Relaxed structures from a DFT study of Ca on Al's site next to S on N's site in AlN (P63mc)

They can include metastable forms and reference structures, such as a clean host or a free molecule. Learned potentials proposed many of the starting structures, and made any amorphous part.

A periodic cell (Al149CaN149S, charge +2, net moment 2 μB), relaxed in HSE06:
300
Lattice="15.5237 0 0 -7.7618 13.4439 0 0 0 14.9044" pbc="T T T"
Al 6.191 1.804 -0.001
Al 9.227 1.902 0.034
Al 12.514 1.887 0.029
Al 1.518 9.73 0.029
Al -0.139 12.569 0.034
N 0 1.793 1.895
N 3.106 1.797 1.892
N 6.211 1.792 1.896
N 12.448 1.849 1.909
N 9.28 1.853 1.912
N -1.538 4.496 1.891
N 1.556 4.48 1.892
N 4.654 4.478 1.892
N 7.746 4.496 1.892
N 10.866 4.487 1.899
N 6.214 7.147 1.894
N -3.103 7.17 1.893
N -0.005 7.15 1.89
N 3.105 7.17 1.895
N 9.313 7.169 1.893
N 1.518 9.806 1.909
N 4.69 9.807 1.9
N -4.657 9.861 1.893
N -1.557 9.857 1.899
N 7.767 9.856 1.895
N -0.069 12.547 1.912
N 6.271 12.546 1.9
N -6.187 12.556 1.894
N -3.125 12.554 1.892
S 3.087 12.558 1.917
Al 1.559 0.901 2.483
Al 4.648 0.902 2.485
Al 7.745 0.906 2.519
Al 13.988 0.896 2.504
Al 0.008 3.587 2.483
Al 3.104 3.586 2.483
Al 6.201 3.59 2.485
Al 12.445 3.645 2.501
Al 9.287 3.65 2.504
Al -1.555 6.276 2.488
Al 1.555 6.266 2.483
Al 4.657 6.266 2.483
Al 7.763 6.279 2.489
Al 10.866 6.287 2.484
Al -0.039 8.91 2.501
Al 3.114 8.948 2.504
Al 6.243 8.915 2.487
Al -3.116 8.957 2.484
Al 9.321 8.959 2.481
Al -4.66 11.648 2.489
Al -1.622 11.642 2.504
Al 7.821 11.647 2.487
Al 10.865 1.198 2.611
Al 1.291 11.502 2.611
Al 4.91 11.506 2.586
N 1.553 0.897 4.378
N 4.656 0.897 4.379
N 7.764 0.895 4.406
N 10.865 0.941 4.447
N 13.968 0.897 4.397
N -0.001 3.587 4.377
N 3.104 3.586 4.378
N 6.209 3.586 4.379
N 9.311 3.594 4.393
N 12.421 3.593 4.391
N -1.555 6.275 4.38
N 1.551 6.274 4.377
N 4.657 6.273 4.378
N 7.763 6.275 4.381
N 10.866 6.277 4.378
N -3.107 8.962 4.378
N -0.006 8.957 4.391
N 3.103 8.966 4.397
N 6.213 8.957 4.384
N 9.316 8.962 4.376
N -4.657 11.65 4.381
N 1.513 11.631 4.447
N 4.687 11.635 4.431
N -1.561 11.651 4.393
N 7.768 11.651 4.384
Al 0.009 1.798 4.969
Al 3.103 1.796 4.968
Al 6.197 1.8 4.974
Al 9.294 1.816 5.021
Al 12.441 1.814 5.017
Al -1.544 4.488 4.975
Al 1.554 4.481 4.967
Al 4.653 4.482 4.968
Al 7.752 4.49 4.977
Al 10.867 4.494 4.978
Al -3.107 7.171 4.97
Al -0.002 7.159 4.975
Al 3.104 7.16 4.969
Al 6.21 7.163 4.971
Al 9.314 7.173 4.969
Al 1.545 9.83 5.017
Al 4.665 9.834 5.006
Al -4.659 9.858 4.969
Al -1.563 9.853 4.978
Al 7.769 9.855 4.969
Al 3.104 12.548 4.967
Al -6.203 12.551 4.971
Al -3.118 12.552 4.977
Al -0.03 12.554 5.021
Al 6.235 12.554 5.006
N 0.005 1.797 6.861
N 3.104 1.795 6.862
N 6.202 1.797 6.865
N 9.309 1.799 6.903
N 12.422 1.798 6.9
N -1.549 4.484 6.865
N 1.553 4.481 6.862
N 4.655 4.482 6.862
N 7.756 4.484 6.867
N 10.866 4.487 6.867
N -3.105 7.171 6.864
N 0 7.166 6.865
N 3.104 7.164 6.861
N 6.208 7.168 6.863
N 9.313 7.171 6.863
N -4.658 9.859 6.863
N -1.557 9.857 6.867
N 1.549 9.853 6.9
N 4.658 9.854 6.889
N 7.764 9.858 6.861
N -0.008 12.549 6.903
N 3.102 12.549 6.874
N 6.214 12.549 6.889
N -6.208 12.551 6.863
N -3.11 12.551 6.867
Al 3.104 3.586 7.45
Al 1.555 0.898 7.451
Al 4.65 0.9 7.453
Al 7.743 0.907 7.458
Al 10.867 0.898 7.468
Al 13.988 0.903 7.455
Al 0.004 3.588 7.451
Al 6.203 3.59 7.453
Al 9.311 3.605 7.456
Al 12.421 3.603 7.455
Al -1.555 6.275 7.451
Al 1.553 6.269 7.451
Al 4.657 6.271 7.451
Al 7.761 6.278 7.451
Al 10.865 6.281 7.452
Al 3.108 8.945 7.455
Al -3.112 8.961 7.452
Al -0.014 8.952 7.455
Al 6.221 8.956 7.453
Al 9.315 8.962 7.451
Al -1.571 11.645 7.456
Al 7.774 11.646 7.453
Al -4.661 11.65 7.451
Al 1.552 11.651 7.468
Al 4.659 11.65 7.46
N 1.554 0.897 9.346
N 4.653 0.898 9.349
N 7.744 0.907 9.343
N 13.986 0.903 9.34
N 0.002 3.587 9.347
N 3.104 3.586 9.347
N 6.206 3.588 9.349
N 9.312 3.604 9.345
N 12.42 3.603 9.344
N -1.556 6.276 9.345
N 1.552 6.272 9.347
N 4.657 6.272 9.346
N 7.762 6.278 9.344
N 10.865 6.279 9.347
N 3.107 8.947 9.34
N -3.11 8.961 9.347
N -0.015 8.953 9.344
N 6.22 8.957 9.341
N 9.315 8.963 9.346
N -4.66 11.649 9.344
N -1.57 11.645 9.345
N 7.772 11.646 9.341
N 10.866 0.897 9.39
N 1.552 11.652 9.39
N 4.656 11.652 9.37
Al 0.012 1.798 9.935
Al 3.102 1.796 9.933
Al 6.194 1.802 9.935
Al 9.286 1.817 9.893
Al 12.449 1.815 9.894
Al -1.545 4.489 9.929
Al 1.554 4.481 9.933
Al 4.653 4.482 9.933
Al 7.753 4.492 9.928
Al 10.866 4.494 9.929
Al -3.107 7.172 9.931
Al -0.003 7.16 9.929
Al 3.106 7.158 9.935
Al 6.21 7.166 9.929
Al 9.313 7.174 9.931
Al 1.548 9.822 9.894
Al 4.663 9.834 9.907
Al -4.661 9.859 9.931
Al -1.563 9.853 9.929
Al 7.766 9.857 9.933
Al -6.206 12.549 9.929
Al 3.114 12.543 9.943
Al -3.119 12.55 9.928
Al -0.035 12.561 9.893
Al 6.234 12.555 9.907
N 0.008 1.798 11.834
N 3.104 1.796 11.83
N 6.201 1.798 11.837
N 9.274 1.825 11.789
N 12.457 1.824 11.788
N -1.542 4.489 11.825
N 1.554 4.481 11.831
N 4.654 4.48 11.83
N 7.751 4.49 11.824
N 10.867 4.485 11.829
N -3.105 7.171 11.829
N -0.001 7.158 11.825
N 3.104 7.161 11.834
N 6.209 7.16 11.824
N 9.314 7.171 11.829
N 1.545 9.811 11.788
N 4.662 9.816 11.792
N -4.658 9.859 11.829
N -1.555 9.858 11.829
N 7.762 9.859 11.831
N -6.201 12.553 11.824
N -3.118 12.553 11.824
N -0.048 12.566 11.788
N 6.249 12.565 11.792
N 3.097 12.552 11.925
Al 10.867 1.009 12.22
Al 1.455 11.595 12.22
Al 4.776 11.583 12.347
Al 1.558 0.897 12.413
Al 4.648 0.898 12.412
Al 7.746 0.905 12.394
Al 13.987 0.899 12.402
Al 0.006 3.588 12.414
Al 3.104 3.586 12.414
Al 6.203 3.593 12.412
Al 9.3 3.617 12.398
Al 12.432 3.613 12.399
Al -1.555 6.275 12.408
Al 1.553 6.268 12.414
Al 4.66 6.269 12.413
Al 7.761 6.279 12.41
Al 10.865 6.282 12.413
Al -0.017 8.938 12.399
Al 3.11 8.948 12.402
Al 6.223 8.942 12.414
Al -3.113 8.96 12.413
Al 9.316 8.962 12.415
Al -4.662 11.65 12.41
Al -1.587 11.648 12.398
Al 7.787 11.651 12.414
N 10.864 1.322 14.168
N 1.182 11.441 14.167
N 4.899 11.512 14.203
N 1.559 0.898 14.314
N 4.658 0.896 14.315
N 7.779 0.887 14.318
N 13.965 0.888 14.317
N 0.002 3.584 14.316
N 3.106 3.585 14.312
N 6.21 3.584 14.315
N 9.298 3.637 14.302
N 12.433 3.632 14.303
N -1.558 6.277 14.306
N 1.554 6.273 14.316
N 4.659 6.268 14.314
N 7.768 6.275 14.307
N 10.867 6.283 14.312
N -0.033 8.927 14.303
N 6.243 8.914 14.31
N -3.112 8.959 14.312
N 3.108 8.973 14.317
N 9.322 8.958 14.312
N -4.655 11.646 14.307
N -1.606 11.64 14.302
N 7.821 11.647 14.31
Ca 3.054 12.577 14.346
Al 0.016 1.792 14.901
Al 3.104 1.799 14.901
Al -1.529 4.505 14.9
Al 1.559 4.478 14.9
Al 4.651 4.479 14.901
Al 7.738 4.511 14.902
Al 10.867 4.507 14.9
Al -0.009 7.138 14.9
Al 6.218 7.148 14.901
Al -3.108 7.172 14.898
Al 3.113 7.157 14.901
Al 9.314 7.174 14.898
Al -1.574 9.846 14.9
Al 4.714 9.818 14.893
Al -4.66 9.857 14.898
Al 7.774 9.852 14.892
Al 6.273 12.52 14.893
Al -6.186 12.551 14.901
Al -3.142 12.554 14.902

A periodic cell (Al149CaN149S, charge +1, net moment 1 μB), relaxed in HSE06:
300
Lattice="15.5237 0 0 -7.7618 13.4439 0 0 0 14.9044" pbc="T T T"
Al 4.702 9.723 0.026
Al 6.35 12.578 0.026
N -0.001 1.794 1.896
N 3.101 1.799 1.894
N 6.204 1.796 1.896
N 9.282 1.852 1.899
N 12.45 1.854 1.901
N -1.534 4.499 1.896
N 1.555 4.48 1.894
N 4.65 4.481 1.894
N 7.74 4.5 1.895
N 10.865 4.489 1.897
N -0.006 7.146 1.896
N 6.213 7.15 1.893
N -3.105 7.17 1.895
N 3.103 7.171 1.896
N 9.311 7.171 1.894
N 1.515 9.802 1.901
N 4.693 9.801 1.908
N -4.659 9.862 1.894
N -1.56 9.857 1.897
N 7.766 9.857 1.899
N -0.067 12.546 1.899
N 6.278 12.545 1.908
N -6.19 12.555 1.893
N -3.131 12.558 1.895
S 3.116 12.541 1.954
Al 1.557 0.904 2.483
Al 4.65 0.903 2.481
Al 7.752 0.902 2.488
Al 13.976 0.912 2.502
Al 0.006 3.591 2.483
Al 3.103 3.586 2.483
Al 6.2 3.588 2.481
Al 9.286 3.638 2.484
Al 12.444 3.642 2.487
Al -1.556 6.276 2.488
Al 1.551 6.267 2.483
Al 4.653 6.266 2.483
Al 7.764 6.274 2.488
Al 10.866 6.282 2.48
Al -0.037 8.913 2.487
Al 6.248 8.909 2.501
Al -3.112 8.959 2.48
Al 3.094 8.951 2.502
Al 9.325 8.957 2.483
Al -4.656 11.65 2.488
Al -1.612 11.65 2.484
Al 7.828 11.645 2.501
Al 10.865 1.196 2.586
Al 1.292 11.503 2.586
Al 4.919 11.5 2.611
N 1.552 0.897 4.379
N 4.654 0.898 4.378
N 7.762 0.896 4.389
N 10.866 0.941 4.434
N 13.969 0.894 4.397
N 0 3.587 4.379
N 3.103 3.586 4.379
N 6.207 3.588 4.378
N 9.31 3.595 4.383
N 12.422 3.595 4.385
N -1.555 6.276 4.383
N 1.551 6.273 4.379
N 4.657 6.274 4.379
N 7.763 6.277 4.382
N 10.866 6.278 4.377
N -3.108 8.962 4.377
N -0.007 8.956 4.385
N 3.105 8.966 4.398
N 6.215 8.956 4.392
N 9.316 8.962 4.379
N -4.659 11.65 4.382
N 1.513 11.629 4.434
N 4.702 11.626 4.449
N -1.563 11.651 4.383
N 7.771 11.65 4.392
Al 0.008 1.799 4.969
Al 3.105 1.796 4.967
Al 6.202 1.797 4.965
Al 9.293 1.813 5.002
Al 12.435 1.815 5.006
Al -1.547 4.488 4.972
Al 1.553 4.481 4.968
Al 4.654 4.48 4.967
Al 7.755 4.486 4.97
Al 10.865 4.49 4.969
Al -3.107 7.172 4.968
Al -0.003 7.162 4.972
Al 3.103 7.161 4.969
Al 6.211 7.158 4.975
Al 9.316 7.17 4.969
Al 1.542 9.834 5.006
Al 4.664 9.83 5.018
Al -4.656 9.858 4.969
Al -1.561 9.856 4.969
Al 7.771 9.854 4.977
Al 3.103 12.549 4.952
Al -6.198 12.553 4.975
Al -3.112 12.552 4.97
Al -0.028 12.556 5.002
Al 6.238 12.557 5.018
N 0.006 1.797 6.861
N 3.104 1.794 6.862
N 6.204 1.796 6.858
N 9.309 1.798 6.887
N 12.423 1.798 6.89
N -1.55 4.483 6.864
N 1.553 4.481 6.863
N 4.655 4.481 6.862
N 7.758 4.482 6.863
N 10.866 4.485 6.861
N -3.106 7.171 6.863
N 0 7.167 6.864
N 3.104 7.163 6.861
N 6.209 7.165 6.866
N 9.314 7.17 6.863
N -4.657 9.859 6.863
N -1.556 9.858 6.861
N 1.55 9.853 6.89
N 4.659 9.852 6.901
N 7.766 9.857 6.866
N 3.106 12.547 6.86
N 6.217 12.55 6.901
N -6.205 12.551 6.866
N -3.107 12.551 6.863
N -0.007 12.55 6.887
Al 1.556 0.9 7.452
Al 4.655 0.899 7.45
Al 7.749 0.904 7.454
Al 10.865 0.896 7.458
Al 13.984 0.909 7.456
Al 0.003 3.589 7.452
Al 3.104 3.586 7.45
Al 6.206 3.586 7.45
Al 9.313 3.597 7.453
Al 12.419 3.599 7.454
Al -1.554 6.275 7.451
Al 1.551 6.27 7.452
Al 4.656 6.269 7.452
Al 7.764 6.272 7.451
Al 10.867 6.276 7.452
Al 3.1 8.946 7.456
Al -3.106 8.961 7.452
Al -0.012 8.956 7.454
Al 6.223 8.952 7.455
Al 9.32 8.959 7.453
Al -1.563 11.647 7.453
Al 7.778 11.646 7.455
Al -4.654 11.651 7.451
Al 1.552 11.654 7.458
Al 4.654 11.654 7.466
N 1.554 0.899 9.347
N 4.655 0.898 9.345
N 7.749 0.904 9.337
N 13.984 0.908 9.339
N 0.001 3.588 9.347
N 3.104 3.586 9.347
N 6.207 3.587 9.345
N 9.314 3.597 9.34
N 12.418 3.598 9.342
N -1.554 6.275 9.344
N 1.551 6.272 9.347
N 4.656 6.272 9.347
N 7.765 6.273 9.344
N 10.867 6.276 9.347
N 3.101 8.946 9.339
N -3.106 8.961 9.347
N -0.011 8.957 9.342
N 6.225 8.952 9.343
N 9.319 8.96 9.347
N -4.654 11.649 9.344
N -1.563 11.646 9.34
N 7.779 11.644 9.343
N 10.866 0.893 9.366
N 1.555 11.654 9.366
N 4.656 11.652 9.385
Al 0.009 1.801 9.936
Al 3.106 1.795 9.934
Al 6.202 1.797 9.936
Al 9.296 1.806 9.909
Al 12.433 1.808 9.91
Al -1.55 4.487 9.931
Al 1.553 4.481 9.934
Al 4.656 4.479 9.934
Al 7.759 4.483 9.931
Al 10.866 4.486 9.935
Al -3.105 7.17 9.933
Al -0.003 7.166 9.931
Al 3.102 7.159 9.936
Al 6.213 7.158 9.929
Al 9.317 7.168 9.933
Al 1.546 9.84 9.91
Al 4.66 9.824 9.892
Al -4.654 9.858 9.933
Al -1.557 9.858 9.935
Al 7.772 9.853 9.93
Al -6.197 12.551 9.929
Al -3.107 12.55 9.931
Al -0.021 12.557 9.909
Al 6.241 12.563 9.892
Al 3.096 12.553 9.964
N 0.007 1.798 11.835
N 3.104 1.796 11.831
N 6.2 1.798 11.832
N 9.279 1.819 11.79
N 12.452 1.819 11.792
N -1.545 4.488 11.824
N 1.553 4.481 11.83
N 4.654 4.481 11.831
N 7.753 4.486 11.824
N 10.865 4.482 11.832
N -3.105 7.171 11.829
N -0.002 7.16 11.824
N 3.104 7.162 11.835
N 6.211 7.155 11.824
N 9.314 7.169 11.829
N 1.546 9.818 11.792
N 4.668 9.805 11.783
N -4.656 9.859 11.829
N -1.554 9.86 11.832
N 7.766 9.857 11.829
N -6.195 12.554 11.824
N -3.113 12.554 11.824
N -0.04 12.566 11.79
N 6.262 12.566 11.783
N 3.117 12.541 11.924
Al 4.754 11.595 12.219
Al 1.558 0.9 12.415
Al 4.653 0.899 12.416
Al 7.753 0.901 12.41
Al 13.977 0.907 12.4
Al 10.862 1.02 12.358
Al 0.001 3.592 12.415
Al 3.104 3.586 12.415
Al 6.206 3.588 12.416
Al 9.302 3.601 12.418
Al 12.429 3.605 12.416
Al -1.554 6.275 12.414
Al 1.548 6.27 12.415
Al 4.657 6.268 12.415
Al 7.765 6.27 12.412
Al 10.868 6.276 12.417
Al -0.012 8.945 12.416
Al 6.227 8.936 12.398
Al -3.106 8.961 12.417
Al 3.099 8.953 12.4
Al 9.322 8.958 12.415
Al 1.443 11.594 12.358
Al 7.794 11.65 12.398
Al -4.652 11.651 12.412
Al -1.572 11.654 12.418
N 10.862 1.201 14.203
N 5.068 11.415 14.155
N 1.287 11.504 14.203
N 1.549 0.9 14.317
N 4.649 0.902 14.316
N 7.761 0.897 14.317
N 13.957 0.892 14.318
N 0.002 3.589 14.315
N 3.101 3.587 14.313
N 6.2 3.59 14.316
N 9.283 3.644 14.313
N 12.447 3.646 14.312
N -1.556 6.276 14.309
N 1.55 6.27 14.315
N 4.652 6.276 14.317
N 7.764 6.279 14.308
N 10.866 6.283 14.314
N -0.038 8.908 14.312
N 6.25 8.918 14.302
N -3.113 8.959 14.314
N 3.102 8.978 14.318
N 9.323 8.958 14.313
N -4.66 11.647 14.308
N -1.619 11.65 14.313
N 7.821 11.639 14.302
Ca 3.189 12.5 14.387
Al 0.003 1.806 14.901
Al 3.103 1.801 14.901
Al 6.205 1.796 14.899
Al 9.299 1.854 14.886
Al 12.417 1.869 14.891
Al -1.538 4.505 14.902
Al 1.555 4.48 14.901
Al 4.649 4.479 14.901
Al 7.743 4.499 14.901
Al 10.863 4.493 14.891
Al -0.013 7.146 14.902
Al 6.22 7.134 14.901
Al -3.105 7.17 14.897
Al 3.095 7.162 14.901
Al 9.317 7.168 14.898
Al 1.486 9.823 14.891
Al 7.785 9.846 14.899
Al -4.653 9.858 14.898
Al -1.564 9.856 14.891
Al -0.061 12.53 14.886
Al -6.173 12.557 14.901
Al -3.129 12.556 14.901

A periodic cell (Al149CaN149S), relaxed in HSE06:
300
Lattice="15.5237 0 0 -7.7618 13.4439 0 0 0 14.9044" pbc="T T T"
Al 3.093 1.776 0
Al 6.219 1.776 0
Al -0.02 7.168 0
Al 9.332 7.168 0
Al -4.656 9.86 0
Al -1.556 9.86 0
Al 1.543 9.876 0
Al 7.769 9.876 0
Al -3.106 12.545 0.001
N 4.656 4.122 1.77
N 2.793 7.349 1.769
N 6.519 7.349 1.77
N 3.067 1.722 1.894
N 6.245 1.722 1.894
N -0.008 1.791 1.898
N 9.32 1.791 1.898
N 12.418 1.792 1.894
N -1.558 4.475 1.898
N 1.557 4.484 1.899
N 7.755 4.484 1.899
N 10.87 4.475 1.898
N -3.106 7.172 1.891
N -0.08 7.174 1.894
N 9.392 7.174 1.894
N -4.649 9.864 1.896
N -1.562 9.864 1.896
N 1.508 9.925 1.894
N 4.656 9.852 1.899
N 7.804 9.925 1.894
N -6.208 12.546 1.891
N -3.106 12.537 1.896
N -0.003 12.546 1.891
N 3.106 12.554 1.898
N 6.206 12.554 1.898
Ca 4.656 6.274 2.009
Al 1.53 0.874 2.483
Al 4.656 0.885 2.47
Al 7.782 0.874 2.483
Al 10.872 0.9 2.482
Al 13.964 0.9 2.482
Al 3.092 3.508 2.463
Al 6.22 3.508 2.463
Al -0.001 3.585 2.48
Al 9.313 3.585 2.48
Al 12.418 3.578 2.482
Al -1.583 6.266 2.483
Al 1.479 6.302 2.463
Al 7.833 6.302 2.463
Al 10.896 6.266 2.483
Al -3.106 8.961 2.478
Al -0.01 8.968 2.47
Al 3.043 9.01 2.463
Al 6.269 9.01 2.463
Al 9.322 8.968 2.47
Al -4.659 11.652 2.478
Al -1.552 11.652 2.478
Al 1.543 11.681 2.483
Al 4.656 11.651 2.48
Al 7.77 11.681 2.483
N 1.53 0.878 4.383
N 4.656 0.888 4.382
N 7.783 0.878 4.383
N 10.871 0.899 4.381
N 13.965 0.899 4.381
N 3.07 3.521 4.384
N 6.242 3.521 4.384
N -0.005 3.583 4.382
N 9.317 3.583 4.382
N 12.418 3.578 4.381
N -1.58 6.264 4.383
N 1.48 6.276 4.384
N 7.832 6.277 4.384
N 10.892 6.264 4.383
N -3.106 8.96 4.38
N -0.008 8.966 4.382
N 3.065 9.023 4.384
N 6.247 9.023 4.384
N 9.32 8.966 4.382
N -4.66 11.652 4.381
N -1.552 11.652 4.381
N 1.547 11.679 4.383
N 4.656 11.655 4.382
N 7.765 11.679 4.383
S 4.656 6.274 4.476
Al 3.076 1.738 4.969
Al 6.236 1.738 4.969
Al -0.009 1.79 4.966
Al 9.321 1.79 4.966
Al 12.418 1.792 4.968
Al -1.559 4.475 4.966
Al 1.544 4.477 4.97
Al 7.768 4.477 4.97
Al 10.871 4.475 4.966
Al -3.106 7.172 4.973
Al -0.062 7.173 4.969
Al 9.374 7.173 4.969
Al -4.651 9.863 4.964
Al -1.561 9.863 4.964
Al 1.518 9.91 4.969
Al 4.656 9.867 4.97
Al 7.794 9.91 4.969
Al -6.209 12.546 4.973
Al -3.106 12.539 4.964
Al -0.003 12.546 4.973
Al 3.106 12.555 4.966
Al 6.206 12.555 4.966
Al 4.656 4.174 5.07
Al 2.838 7.323 5.07
Al 6.474 7.323 5.07
N -0.003 1.791 6.864
N 3.099 1.781 6.869
N 6.213 1.781 6.869
N 9.315 1.791 6.864
N 12.418 1.792 6.866
N 4.656 4.428 6.921
N -1.555 4.48 6.864
N 1.553 4.482 6.874
N 7.759 4.482 6.874
N 10.868 4.48 6.864
N -3.106 7.173 6.869
N -0.013 7.172 6.869
N 3.058 7.196 6.921
N 6.254 7.196 6.921
N 9.325 7.172 6.869
N -4.655 9.86 6.862
N -1.557 9.86 6.862
N 1.544 9.868 6.869
N 4.656 9.857 6.874
N 7.768 9.868 6.869
N -6.208 12.546 6.869
N -3.106 12.544 6.862
N -0.004 12.546 6.869
N 3.103 12.549 6.864
N 6.209 12.549 6.864
Al -0.007 3.581 7.45
Al 9.319 3.581 7.449
Al 4.656 6.274 7.42
Al 4.656 11.658 7.45
Al 1.545 0.89 7.456
Al 4.656 0.887 7.453
Al 7.767 0.89 7.456
Al 10.867 0.897 7.452
Al 13.968 0.897 7.452
Al 3.084 3.564 7.488
Al 6.228 3.564 7.488
Al 12.418 3.583 7.452
Al -1.562 6.271 7.456
Al 1.523 6.267 7.488
Al 7.789 6.267 7.488
Al 10.874 6.271 7.456
Al -3.106 8.965 7.453
Al -0.008 8.967 7.453
Al 3.095 8.99 7.488
Al 6.217 8.99 7.488
Al 9.321 8.967 7.453
Al -4.656 11.65 7.453
Al -1.555 11.65 7.453
Al 1.55 11.66 7.456
Al 7.762 11.66 7.456
N 1.548 0.894 9.348
N 4.656 0.892 9.346
N 7.764 0.894 9.348
N 10.867 0.897 9.348
N 13.969 0.897 9.348
N -0.007 3.581 9.343
N 9.319 3.581 9.343
N 12.418 3.583 9.348
N -1.557 6.271 9.348
N 4.656 6.274 9.331
N 10.869 6.271 9.348
N -3.106 8.963 9.348
N -0.005 8.964 9.346
N 9.317 8.964 9.346
N -4.658 11.651 9.349
N -1.554 11.651 9.349
N 1.552 11.655 9.348
N 4.656 11.658 9.343
N 7.76 11.655 9.348
N 3.098 3.579 9.372
N 6.214 3.579 9.372
N 1.543 6.271 9.372
N 7.769 6.271 9.372
N 3.102 8.97 9.372
N 6.21 8.97 9.372
Al -0.004 1.791 9.936
Al 3.103 1.78 9.939
Al 6.209 1.78 9.938
Al 9.316 1.791 9.936
Al 12.418 1.792 9.936
Al -1.556 4.479 9.936
Al 1.539 4.474 9.94
Al 4.656 4.486 9.941
Al 7.773 4.474 9.94
Al 10.868 4.479 9.936
Al -3.106 7.171 9.936
Al -0.012 7.175 9.938
Al 3.108 7.167 9.941
Al 6.204 7.167 9.941
Al 9.324 7.175 9.938
Al -4.656 9.86 9.938
Al -1.556 9.86 9.938
Al 1.541 9.865 9.939
Al 4.656 9.873 9.94
Al 7.771 9.865 9.939
Al -6.21 12.547 9.936
Al -3.106 12.545 9.938
Al -0.002 12.547 9.936
Al 3.104 12.55 9.936
Al 6.208 12.55 9.936
N -0.003 1.791 11.831
N 3.104 1.779 11.825
N 6.208 1.779 11.825
N 9.315 1.791 11.831
N 12.418 1.792 11.832
N -1.555 4.48 11.831
N 1.539 4.474 11.82
N 4.656 4.486 11.847
N 7.773 4.474 11.82
N 10.867 4.48 11.83
N -3.106 7.172 11.829
N -0.012 7.176 11.825
N 3.108 7.167 11.847
N 6.204 7.167 11.847
N 9.324 7.176 11.825
N -4.656 9.86 11.833
N -1.555 9.86 11.833
N 1.54 9.865 11.825
N 4.656 9.873 11.82
N 7.772 9.865 11.825
N -6.209 12.546 11.829
N -3.106 12.545 11.833
N -0.003 12.546 11.829
N 3.104 12.549 11.831
N 6.208 12.549 11.831
Al 1.548 0.893 12.418
Al 4.656 0.892 12.422
Al 7.764 0.893 12.418
Al 10.866 0.896 12.42
Al 13.97 0.896 12.42
Al -0.007 3.581 12.423
Al 3.088 3.573 12.394
Al 6.224 3.573 12.394
Al 9.319 3.581 12.423
Al 12.418 3.584 12.42
Al -1.558 6.273 12.418
Al 1.534 6.266 12.394
Al 7.778 6.266 12.394
Al 10.87 6.273 12.418
Al -3.106 8.962 12.42
Al -0.004 8.964 12.422
Al 3.101 8.981 12.394
Al 6.211 8.981 12.394
Al 9.316 8.964 12.422
Al -4.658 11.651 12.42
Al -1.554 11.651 12.42
Al 1.55 11.655 12.418
Al 4.656 11.658 12.423
Al 7.762 11.655 12.418
Al 4.656 6.274 12.467
N 1.542 0.889 14.309
N 4.656 0.894 14.318
N 7.77 0.889 14.309
N 10.868 0.897 14.315
N 13.968 0.897 14.315
N -0.009 3.58 14.319
N 3.067 3.555 14.271
N 6.245 3.555 14.271
N 9.321 3.58 14.319
N 12.418 3.582 14.315
N -1.564 6.269 14.309
N 1.507 6.256 14.271
N 7.805 6.256 14.271
N 10.876 6.269 14.309
N -3.106 8.962 14.316
N -0.003 8.963 14.318
N 3.097 9.009 14.271
N 6.215 9.009 14.271
N 9.315 8.963 14.318
N -4.658 11.651 14.316
N -1.553 11.651 14.316
N 1.55 11.663 14.309
N 4.656 11.66 14.319
N 7.762 11.663 14.309
N 4.656 6.274 14.406
Al 4.656 4.361 14.841
Al 3 7.23 14.841
Al 6.312 7.23 14.841
Al -0.003 1.79 14.902
Al 9.315 1.79 14.902
Al 12.418 1.792 14.901
Al -1.557 4.48 14.902
Al 1.547 4.479 14.893
Al 7.765 4.479 14.893
Al 10.869 4.48 14.902
Al -3.106 7.169 14.901
Al 4.656 9.863 14.893
Al -6.211 12.548 14.901
Al -0.001 12.548 14.901
Al 3.102 12.551 14.902
Al 6.21 12.551 14.902
